DFT results

## TiN(001)/InP(001) heterojunction with C replacing P at the interface, sheet concentration of 0.72×10¹⁴ atoms/cm²
r²SCAN results
remark: the reference site may not be converged; an idealized interface; this method failed its lab check on Si and Ge
ΔE_seg (InP bulk → interface): -0.69 eV

## W2B on O-terminated diamond(110)
r²SCAN results
interfacial energy: -0.19 J m⁻²

## a-HfSiO4 with a largely disordered NbTl overlayer, with 7 O/nm² at the interface
r²SCAN results
remark: a learned potential made the glass; this method failed its lab check
effective work function (EWF): 4.705 eV

## largely disordered Ni3Cd on amorphous Al2O3 with 2 O/nm² between them
r²SCAN results
remark: a learned potential made the glass; this method failed its lab check
effective work function (EWF): 4.449 eV